DFT results

[r²SCAN+rVV10] BiBaN (Pmmn, No. 59): density = 7.73 g/cm³, energy above competing phases = 337 meV/atom, cohesive energy = 3.64 eV/atom, states at Fermi level = 0.19 per eV per atom
[PBEsol] AlGaPd (Pnma, No. 62): density = 6.62 g/cm³, states at Fermi level = 0.39 per eV per atom